Simulation summary

V3Ag [#65] by r2SCAN → net magnetic moment μ 0.0 μB per atom
K2MgCoF6 [#123] by r2SCAN+U → net magnetic moment μ 0.0 μB per atom
Fe4BiSb12 [#204] by r2SCAN → net magnetic moment μ 0.0 μB per atom
RbCuSbCl6 [#1] by r2SCAN+rVV10 → net magnetic moment μ 0.0 μB per atom
Y5UN6 [C2/m] by r2SCAN → net magnetic moment μ 0.1 μB per atom
Y4CuTe [#62] by r2SCAN → net magnetic moment μ 0.3 μB per atom
C24H16HgMn2N4S6Sb2 [#2] by r2SCAN+rVV10 → net magnetic moment μ 0.0 μB per atom
RbCdBe2F8 [#12] by r2SCAN → net magnetic moment μ 0.1 μB per atom
Mn2CuZn6 [#191] by r2SCAN → net magnetic moment μ 0.0 μB per atom
Sc2FeC2 [#12] by r2SCAN → net magnetic moment μ 0.0 μB per atom
La6GeSi2 [#71] by r2SCAN → net magnetic moment μ 0.1 μB per atom
UB4O8 [C2/c] by r2SCAN+U → net magnetic moment μ 0.2 μB per atom
Zr5Ti5Sn6 [#38] by r2SCAN → net magnetic moment μ 0.0 μB per atom
Ti6Al7 [#166] by r2SCAN → net magnetic moment μ 0.0 μB per atom
Sr2Cu(OH)6 [#14] by r2SCAN → net magnetic moment μ 0.0 μB per atom
UPuO5 [C2/c] by r2SCAN+U → net magnetic moment μ 0.0 μB per atom
NiInZrSe3 [#11] by r2SCAN → net magnetic moment μ 0.0 μB per atom
CaCu2F11 [#140] by r2SCAN → net magnetic moment μ 0.0 μB per atom
BaMnS3 [#194] by r2SCAN → net magnetic moment μ 0.0 μB per atom
Mg2FeIr5B2 [#127] by r2SCAN → net magnetic moment μ 0.0 μB per atom
MnTi4S8 [#164] by r2SCAN+rVV10 → net magnetic moment μ 0.2 μB per atom
Li3Ni2Fe2O8 [#2] by r2SCAN+U → net magnetic moment μ 0.3 μB per atom
KUO3 [Pm-3m] by r2SCAN+U → net magnetic moment μ 0.0 μB per atom
Nb6AuAl [#200] by r2SCAN → net magnetic moment μ 0.2 μB per atom
Ba2TiNbO6 [Fm-3m] by r2SCAN+U → net magnetic moment μ 0.1 μB per atom
UNp2O6 [#71] by r2SCAN+U → net magnetic moment μ 0.9 μB per atom
LiCrAsO [#51] by r2SCAN → net magnetic moment μ 0.5 μB per atom
Mn3V(PO4)4 [#6] by r2SCAN+U → net magnetic moment μ 0.2 μB per atom
YNiPt2 [#123] by r2SCAN → net magnetic moment μ 0.1 μB per atom
PbCo(PO4)2 [C2/m] by r2SCAN+U → net magnetic moment μ 0.0 μB per atom
BaSr2MnCl8 [P2/m] by r2SCAN+U+rVV10 → net magnetic moment μ 0.4 μB per atom
CoTa2Se5 [#63] by r2SCAN+rVV10 → net magnetic moment μ 0.1 μB per atom